Calculated properties

Within binary-encounter-Bethe (BEB) theory on G0W0 levels//ωB97X-D3(BJ), gaseous MoCl3(PMe3)2 (name: trichlorobis(trimethylphosphine)molybdenum) (remark: not checked against measurements) is found to have a total electron-impact ionization cross section at 50 eV of 43.9 Å², a total electron-impact ionization cross section at 70 eV of 45.1 Å², a total electron-impact ionization cross section at 100 eV of 42.9 Å², a total electron-impact ionization cross section at 200 eV of 32.9 Å², a total electron-impact ionization cross section at 500 eV of 18.7 Å² and a total electron-impact ionization cross section at 1000 eV of 11.2 Å². Within binary-encounter-Bethe (BEB) theory on Hartree-Fock orbitals with an ωB97M-V threshold, gaseous Ni(vtms)(CO)3 (name: tricarbonyl(vinyltrimethylsilane)nickel) (remark: not checked against measurements; its ionization threshold is unsure) is found to have a total electron-impact ionization cross section at 50 eV of 22.5 Å², a total electron-impact ionization cross section at 70 eV of 25.1 Å², a total electron-impact ionization cross section at 100 eV of 25.5 Å², a total electron-impact ionization cross section at 200 eV of 21.9 Å², a total electron-impact ionization cross section at 500 eV of 13.7 Å² and a total electron-impact ionization cross section at 1000 eV of 8.59 Å². Within binary-encounter-Bethe (BEB) theory on G0W0 levels//ωB97X-D3(BJ), gaseous Y(MeCp)2 (name: bis(methylcyclopentadienyl)yttrium) (remark: not checked against measurements) is found to have a total electron-impact ionization cross section at 50 eV of 35.3 Å², a total electron-impact ionization cross section at 70 eV of 36.4 Å², a total electron-impact ionization cross section at 100 eV of 34.7 Å², a total electron-impact ionization cross section at 200 eV of 26.9 Å², a total electron-impact ionization cross section at 500 eV of 15.5 Å² and a total electron-impact ionization cross section at 1000 eV of 9.33 Å². gaseous Ge(NMe2)4 (name: tetrakis(dimethylamino)germane) was studied in binary-encounter-Bethe (BEB) theory on G0W0 levels//ωB97X-D3(BJ) (remark: not checked against measurements), where its total electron-impact ionization cross section at 50 eV equals 36.5 Å², its total electron-impact ionization cross section at 70 eV equals 38.5 Å², its total electron-impact ionization cross section at 100 eV equals 37.3 Å², its total electron-impact ionization cross section at 200 eV equals 29.3 Å², its total electron-impact ionization cross section at 500 eV equals 17.1 Å² and its total electron-impact ionization cross section at 1000 eV equals 10.3 Å². gaseous Ga(OiPr)2 (name: diisopropoxogallium) was studied in binary-encounter-Bethe (BEB) theory on G0W0 levels//ωB97X-D3(BJ) (remark: not checked against measurements), where its total electron-impact ionization cross section at 50 eV equals 22.5 Å², its total electron-impact ionization cross section at 70 eV equals 24.1 Å², its total electron-impact ionization cross section at 100 eV equals 23.7 Å², its total electron-impact ionization cross section at 200 eV equals 19.3 Å², its total electron-impact ionization cross section at 500 eV equals 11.7 Å² and its total electron-impact ionization cross section at 1000 eV equals 7.25 Å². gaseous Ru(EtCp)Me (name: (ethylcyclopentadienyl)(methyl)ruthenium) was studied in binary-encounter-Bethe (BEB) theory on G0W0 levels//ωB97X-D3(BJ) (remark: not checked against measurements), where its total electron-impact ionization cross section at 50 eV equals 28.5 Å², its total electron-impact ionization cross section at 70 eV equals 29.6 Å², its total electron-impact ionization cross section at 100 eV equals 28.5 Å², its total electron-impact ionization cross section at 200 eV equals 22.4 Å², its total electron-impact ionization cross section at 500 eV equals 13.0 Å² and its total electron-impact ionization cross section at 1000 eV equals 7.88 Å². Within binary-encounter-Bethe (BEB) theory on G0W0 levels//ωB97X-D3(BJ), gaseous InMeEt (name: ethyl(methyl)indium) (remark: not checked against measurements) is found to have a total electron-impact ionization cross section at 50 eV of 14.1 Å², a total electron-impact ionization cross section at 70 eV of 14.6 Å², a total electron-impact ionization cross section at 100 eV of 14.1 Å², a total electron-impact ionization cross section at 200 eV of 11.2 Å², a total electron-impact ionization cross section at 500 eV of 6.63 Å² and a total electron-impact ionization cross section at 1000 eV of 4.05 Å². Within binary-encounter-Bethe (BEB) theory on G0W0 levels//ωB97X-D3(BJ), gaseous MoS (name: molybdenum monosulfide) (remark: not checked against measurements) is found to have a total electron-impact ionization cross section at 50 eV of 11.2 Å², a total electron-impact ionization cross section at 70 eV of 11.1 Å², a total electron-impact ionization cross section at 100 eV of 10.3 Å², a total electron-impact ionization cross section at 200 eV of 7.77 Å², a total electron-impact ionization cross section at 500 eV of 4.40 Å² and a total electron-impact ionization cross section at 1000 eV of 2.62 Å². Within binary-encounter-Bethe (BEB) theory on G0W0 levels//ωB97X-D3(BJ), gaseous TiCp(NH2)2 (name: diamido(cyclopentadienyl)titanium) (remark: not checked against measurements) is found to have a total electron-impact ionization cross section at 50 eV of 21.4 Å², a total electron-impact ionization cross section at 70 eV of 22.5 Å², a total electron-impact ionization cross section at 100 eV of 21.8 Å², a total electron-impact ionization cross section at 200 eV of 17.3 Å², a total electron-impact ionization cross section at 500 eV of 10.2 Å² and a total electron-impact ionization cross section at 1000 eV of 6.20 Å². gaseous Hf(OtBu)3 (name: tris(tert-butoxo)hafnium) was studied in binary-encounter-Bethe (BEB) theory on G0W0 levels//ωB97X-D3(BJ) (remark: not checked against measurements), where its total electron-impact ionization cross section at 50 eV equals 43.3 Å², its total electron-impact ionization cross section at 70 eV equals 45.9 Å², its total electron-impact ionization cross section at 100 eV equals 44.7 Å², its total electron-impact ionization cross section at 200 eV equals 35.6 Å², its total electron-impact ionization cross section at 500 eV equals 20.9 Å² and its total electron-impact ionization cross section at 1000 eV equals 12.7 Å². gaseous NiF(iPr-amd) (name: (N,N'-diisopropylacetamidinato)fluoronickel) was studied in binary-encounter-Bethe (BEB) theory on Hartree-Fock orbitals with an ωB97M-V threshold (remark: not checked against measurements), where its total electron-impact ionization cross section at 50 eV equals 23.5 Å², its total electron-impact ionization cross section at 70 eV equals 25.8 Å², its total electron-impact ionization cross section at 100 eV equals 26.0 Å², its total electron-impact ionization cross section at 200 eV equals 21.8 Å², its total electron-impact ionization cross section at 500 eV equals 13.4 Å² and its total electron-impact ionization cross section at 1000 eV equals 8.33 Å². gaseous ZrCpBr2 (name: dibromo(cyclopentadienyl)zirconium) was studied in binary-encounter-Bethe (BEB) theory on G0W0 levels//ωB97X-D3(BJ) (remark: not checked against measurements), where its total electron-impact ionization cross section at 50 eV equals 24.7 Å², its total electron-impact ionization cross section at 70 eV equals 25.3 Å², its total electron-impact ionization cross section at 100 eV equals 24.0 Å², its total electron-impact ionization cross section at 200 eV equals 18.4 Å², its total electron-impact ionization cross section at 500 eV equals 10.5 Å² and its total electron-impact ionization cross section at 1000 eV equals 6.30 Å². Within binary-encounter-Bethe (BEB) theory on G0W0 levels//ωB97X-D3(BJ), gaseous W(NtBu)2(NMe2) (name: bis(tert-butylimido)(dimethylamido)tungsten) (remark: not checked against measurements) is found to have a total electron-impact ionization cross section at 50 eV of 41.3 Å², a total electron-impact ionization cross section at 70 eV of 43.3 Å², a total electron-impact ionization cross section at 100 eV of 41.9 Å², a total electron-impact ionization cross section at 200 eV of 32.9 Å², a total electron-impact ionization cross section at 500 eV of 19.2 Å² and a total electron-impact ionization cross section at 1000 eV of 11.6 Å². gaseous Fe(CO)4 (name: tetracarbonyliron) was studied in binary-encounter-Bethe (BEB) theory on G0W0 levels//ωB97X-D3(BJ) (remark: not checked against measurements; a ground state's spin is unsure), where its total electron-impact ionization cross section at 50 eV equals 13.7 Å², its total electron-impact ionization cross section at 70 eV equals 15.5 Å², its total electron-impact ionization cross section at 100 eV equals 16.0 Å², its total electron-impact ionization cross section at 200 eV equals 14.1 Å², its total electron-impact ionization cross section at 500 eV equals 9.13 Å² and its total electron-impact ionization cross section at 1000 eV equals 5.77 Å². gaseous Hf(NMe2)3(OAc) (name: (acetato)tris(dimethylamido)hafnium) was studied in binary-encounter-Bethe (BEB) theory on G0W0 levels//ωB97X-D3(BJ) (remark: not checked against measurements), where its total electron-impact ionization cross section at 50 eV equals 36.9 Å², its total electron-impact ionization cross section at 70 eV equals 39.3 Å², its total electron-impact ionization cross section at 100 eV equals 38.4 Å², its total electron-impact ionization cross section at 200 eV equals 30.7 Å², its total electron-impact ionization cross section at 500 eV equals 18.1 Å² and its total electron-impact ionization cross section at 1000 eV equals 11.0 Å². Within binary-encounter-Bethe (BEB) theory on G0W0 levels//ωB97X-D3(BJ), gaseous MoCpCl2 (name: dichloro(cyclopentadienyl)molybdenum) (remark: not checked against measurements) is found to have a total electron-impact ionization cross section at 50 eV of 23.4 Å², a total electron-impact ionization cross section at 70 eV of 24.3 Å², a total electron-impact ionization cross section at 100 eV of 23.3 Å², a total electron-impact ionization cross section at 200 eV of 18.2 Å², a total electron-impact ionization cross section at 500 eV of 10.6 Å² and a total electron-impact ionization cross section at 1000 eV of 6.36 Å².